LAK + Landauer transport predicts that titanium at the Σ5 [001](310) symmetrical tilt grain boundary in fcc copper (substitutional solute on the Cu site, 4.95 atoms nm⁻²) (remark: the same calculation in r2SCAN missed its lab check on pure metals' clean boundaries; may not be converged) has a ΔRA relative to the clean boundary of 0.401 fΩ m², a RA product of 0.558 fΩ m², a ⟨R⟩, average electron reflection probability of 38.9 % and a Landauer–Büttiker conductance per unit area of 0.6974 ×10¹⁵ S/m². r2SCAN + Landauer transport predicts that Ru at the (310)[001] Σ5 STGB of bcc Mo (substitutional solute on the Mo site, 1.27 atoms nm⁻²) (remark: this method missed its lab check on pure metals' clean boundaries; may not be converged) has a ΔRA relative to the clean boundary of 0.031 fΩ m², a RA product of 0.700 fΩ m², a ⟨R⟩, average electron reflection probability of 46.2 % and a Landauer–Büttiker conductance per unit area of 0.6601 ×10¹⁵ S/m². PBEsol + Landauer transport gives interstitial oxygen at an asymmetric 70° grain boundary in hexagonal close-packed ruthenium, boundary planes (10 6̄ 4̄ 1)/(8 6̄ 2̄ 9̄) (site 41 of 137, sorted from most to least stable with an ML potential, 0.99 solute atoms nm⁻²) (remark: the same calculation in r2SCAN missed its lab check on pure metals' clean boundaries; it moved off that site as it relaxed) a ΔRA relative to the clean boundary of 0 fΩ m², a RA product of 0.762 fΩ m², a mean probability of electron backscattering into the (10 6̄ 4̄ 1) grain for incidence from that grain of 51.5 %, a mean probability of electron backscattering into the (8 6̄ 2̄ 9̄) grain for incidence from that grain of 57.4 % and a Landauer–Büttiker conductance per unit area of 0.7149 ×10¹⁵ S/m². PBEsol + Landauer transport predicts that the F impurity in a Σ7 [1̄11](321) symmetric tilt boundary of FCC Rh (substitutional solute on the Rh site, 1.23 atoms nm⁻²) (remark: the same calculation in r2SCAN missed its lab check on pure metals' clean boundaries; may not be converged) has a ΔRA relative to the clean boundary of 0.021 fΩ m², a RA product of 0.528 fΩ m², a ⟨R⟩, average electron reflection probability of 54.8 % and a Landauer–Büttiker conductance per unit area of 1.038 ×10¹⁵ S/m². r2SCAN + Landauer transport gives interstitial N at the Σ5(210)[001] STGB in CsCl-type RuAl (solute concentration per unit boundary area: 0.84 nm⁻²) (remark: this method missed its lab check on pure metals' clean boundaries; may not be converged) a ΔRA relative to the clean boundary of 0.24 fΩ m², a RA product of 2.05 fΩ m², a ⟨R⟩, average electron reflection probability of 73.2 % and a Landauer–Büttiker conductance per unit area of 0.3576 ×10¹⁵ S/m².